First-principles data

Crystal, Functional, Remark, Result
F-43m SiGe(110) covered by Pm-3m FeCo(110), r2SCAN+rVV10 with HSE06 band edges, this method failed a lab check: a barrier's change between two metals on one substrate, Schottky barrier height for electrons 0.553 eV; Schottky barrier height for holes 0.455 eV
In0.625Al0.0625Ga0.3125P/GaAs on GaAs(001), HSE06 + spin-orbit coupling, -, conduction band discontinuity ΔEc (positive if higher in GaAs) -0.0839 eV; valence band discontinuity ΔEv (positive if higher in In0.625Al0.0625Ga0.3125P) -0.449 eV; computed energy gap of In0.625Al0.0625Ga0.3125P 1.84 eV; computed energy gap of GaAs 1.30 eV